Calculated properties

Task: estimate the r2SCAN+SOC result for BiTiS₂ [P6̄m2].
Answer: density of states within about 0.2 eV of the Fermi level 0.301 states/eV per atom, largest spin moment on one atom 0.670 μB and largest orbital moment on one atom, in size 0.012 μB

Q: What does LDA give for Ni₄Fe [I4/m]?
A: The density of states within about 0.2 eV of the Fermi level is 1.226 states/eV per atom, the spin polarisation near the Fermi level is -73.71 % and the largest spin moment on one atom is 2.799 μB.

Task: estimate the r2SCAN result for Al₂Ga₃Lu [P3̄m1].
Answer: density of states within about 0.2 eV of the Fermi level 0.188 states/eV per atom, Drude plasma energy (along c) 3.768 eV and resistivity times mean free path, ρλ (in the basal plane) 19.61 10⁻¹⁶ Ω m²

Task: estimate the mBEEF result for PtCaGeSi₂ [I4mm] (same cell size and shape as CaNiGeSi₂).
Answer: density of states within about 0.2 eV of the Fermi level 0.241 states/eV per atom

Q: What does r2SCAN+SOC give for MoRuTi₂N₄ [P6̄m2] (same cell size and shape as Ti₂NbMoN₄)?
A: The density of states within about 0.2 eV of the Fermi level is 0.572 states/eV per atom.

Q: What does PBEsol give for GdFe2 [F-43m]?
A: The density of states within about 0.2 eV of the Fermi level is 1.105 states/eV per atom, the spin polarisation near the Fermi level is -13.25 % and the largest spin moment on one atom is 7.267 μB.

Task: estimate the PBEsol result for ZrTaCGe [P6̄m2] (same cell size and shape as HfZrCGe).
Answer: density of states within about 0.2 eV of the Fermi level 0.570 states/eV per atom

Task: estimate the r2SCAN result for Mg₂Si [P4/nmm].
Answer: density of states within about 0.2 eV of the Fermi level 0.257 states/eV per atom

Task: estimate the r2SCAN result for SnAlMg₄ [P4/mmm].
Answer: density of states within about 0.2 eV of the Fermi level 0.333 states/eV per atom, Drude plasma energy (mean over directions) 4.396 eV, Drude plasma energy (in the basal plane) 4.554 eV, Drude plasma energy (along c) 4.061 eV, resistivity times mean free path, ρλ (mean over directions) 19.87 10⁻¹⁶ Ω m² and resistivity times mean free path, ρλ (in the basal plane) 18.89 10⁻¹⁶ Ω m²

Task: estimate the LAK result for L21 GaMnCo₂.
Answer: density of states within about 0.2 eV of the Fermi level 0.901 states/eV per atom, mean Fermi velocity 2.840 10⁵ m/s, spin polarisation near the Fermi level -48.41 % and largest spin moment on one atom 3.153 μB
Experiment gives it an ordered moment of 3 μB (L21, for Mn).

Q: What does r2SCAN give for Ag₅Fe₄ [I4/mmm]?
A: The density of states within about 0.2 eV of the Fermi level is 0.454 states/eV per atom, the spin polarisation near the Fermi level is -41.43 % and the largest spin moment on one atom is 2.956 μB.

Task: estimate the optB88-vdW result for WTaTi₂C₄ [P2/m].
Answer: density of states within about 0.2 eV of the Fermi level 0.359 states/eV per atom

Q: What does optB86b-vdW give for AlNb₄TiC₂ [P6̄m2]?
A: The density of states within about 0.2 eV of the Fermi level is 0.810 states/eV per atom.

Q: What does WC give for GaFe₂ [I4/mcm]?
A: The density of states within about 0.2 eV of the Fermi level is 0.677 states/eV per atom, the spin polarisation near the Fermi level is -49.61 % and the largest spin moment on one atom is 2.365 μB.

Task: estimate the HSE06 result for V6N [P-31m] (on the lattice of Ti6N).
Answer: density of states within about 0.2 eV of the Fermi level 0.909 states/eV per atom

Task: estimate the PBEsol result for TiVSi [P4/nmm] (same cell size and shape as ZrTiSi).
Answer: density of states within about 0.2 eV of the Fermi level 1.159 states/eV per atom, Drude plasma energy (mean over directions) 3.282 eV, Drude plasma energy (in the basal plane) 3.659 eV, Drude plasma energy (along c) 2.354 eV, resistivity times mean free path, ρλ (mean over directions) 12.65 10⁻¹⁶ Ω m² and resistivity times mean free path, ρλ (in the basal plane) 10.64 10⁻¹⁶ Ω m²

Task: estimate the BEEF-vdW result for Al₂TaNb [Cmmm].
Answer: density of states within about 0.2 eV of the Fermi level 0.482 states/eV per atom, mean Fermi velocity 4.780 10⁵ m/s, Drude plasma energy (mean over directions) 5.373 eV and resistivity times mean free path, ρλ (mean over directions) 11.80 10⁻¹⁶ Ω m²

Q: What does TM give for CuPtHfSi₂ [I4̄m2]?
A: The density of states within about 0.2 eV of the Fermi level is 0.248 states/eV per atom.

Task: estimate the TPSS result for CuW₅ [Cmmm] (same cell size and shape as W₅Ag).
Answer: density of states within about 0.2 eV of the Fermi level 0.833 states/eV per atom

Task: estimate the LDA result for GaCoIr₂ [P4/mmm] (remark: not the ground state).
Answer: density of states within about 0.2 eV of the Fermi level 1.298 states/eV per atom, mean Fermi velocity 2.364 10⁵ m/s, spin polarisation near the Fermi level -39.34 % and largest spin moment on one atom 0.950 μB

Q: What does LDA+SOC give for Rh7Co [Fm-3m] (remark: not the ground state)?
A: The density of states within about 0.2 eV of the Fermi level is 1.491 states/eV per atom, the largest spin moment on one atom is 1.651 μB and the largest orbital moment on one atom, in size is 0.091 μB.

Task: estimate the WC result for ZnCo₃Ca₂ [R3̄m].
Answer: density of states within about 0.2 eV of the Fermi level 0.725 states/eV per atom, spin polarisation near the Fermi level -42.03 % and largest spin moment on one atom 1.347 μB

Task: estimate the r2SCAN result for GaAg₂SrGe [I4mm].
Answer: density of states within about 0.2 eV of the Fermi level 0.368 states/eV per atom, Drude plasma energy (mean over directions) 5.508 eV, Drude plasma energy (in the basal plane) 4.687 eV, Drude plasma energy (along c) 6.860 eV, resistivity times mean free path, ρλ (mean over directions) 14.42 10⁻¹⁶ Ω m² and resistivity times mean free path, ρλ (in the basal plane) 17.91 10⁻¹⁶ Ω m²

Q: What does LAK give for NbRh3Ga2 [P4/mmm]?
A: The density of states within about 0.2 eV of the Fermi level is 0.307 states/eV per atom.

Task: estimate the optB88-vdW result for Rh₇Ti [Fm3̄m].
Answer: density of states within about 0.2 eV of the Fermi level 0.913 states/eV per atom

Q: What does AM05+SOC give for Ta [Im3̄m] (under uniaxial strain of -1.2% in the [111] direction)?
A: The density of states within about 0.2 eV of the Fermi level is 1.364 states/eV per atom, the mean Fermi velocity is 5.920 10⁵ m/s, the energy relative to the unstrained cell is 1.320 meV/atom and the uniaxial stress, positive in tension is -2.081 GPa.

Task: estimate the SOGGA result for In2Te [C2/m] (-4.5% biaxial strain in the (001) plane).
Answer: density of states within about 0.2 eV of the Fermi level 0.308 states/eV per atom and mean in-plane stress, positive in tension -1.616 GPa

Task: estimate the WC result for A15 Nb3Sn [Pm-3n] (+1.6% uniaxial strain along [001]).
Answer: density of states within about 0.2 eV of the Fermi level 1.322 states/eV per atom

Q: What does r2SCAN give for PdTa₂ [P4/nmm]?
A: The density of states within about 0.2 eV of the Fermi level is 0.784 states/eV per atom.

Task: estimate the r2SCAN result for Hf2Ir [I4/mcm].
Answer: density of states within about 0.2 eV of the Fermi level 0.818 states/eV per atom

Task: estimate the optB86b-vdW result for SnZn₂Cd₃ [P4/mmm] (remark: doubtful).
Answer: density of states within about 0.2 eV of the Fermi level 0.382 states/eV per atom

Task: estimate the LDA result for Ga₂GeTe₄ [C2/m].
Answer: density of states within about 0.2 eV of the Fermi level 0.295 states/eV per atom